At the r2SCAN+rVV10 level, RbAg2VS4 (No. 3) shows a magnetic moment of 0.0 μB per atom.
At the GGA-PBE level, NdNbB2S (No. 156) (remark: 4f moments left out) shows a magnetic moment of 0.0 μB per atom.
According to r2SCAN+U, Tl4Cr8O25 (No. 1) has a magnetic moment of 0.0 μB per atom.
At the r2SCAN+rVV10 level, Na3Al2Bi3 (No. 63) shows a magnetic moment of 0.0 μB per atom.
At the r²SCAN level, CsCu2VSe4 (No. 4) shows a magnetic moment of 0.0 μB per atom.
According to r²SCAN, Fe4As3P (No. 6) has a magnetic moment of 0.0 μB per atom.
According to r2SCAN+rVV10, SiPN3 (P21) has a magnetic moment of 0.0 μB per atom.
According to r²SCAN, SrMgSiO4 (P212121) has a magnetic moment of 0.0 μB per atom.
According to r²SCAN, La2NiCoO6 (No. 148) has a magnetic moment of 0.3 μB per atom.
According to r²SCAN, La4Zr3O12 (No. 146) has a magnetic moment of 0.0 μB per atom.
According to r²SCAN, LiInMo4S8 (F-43m) has a magnetic moment of 0.0 μB per atom.
According to r²SCAN, BaMnSn (No. 129) has a magnetic moment of 0.0 μB per atom.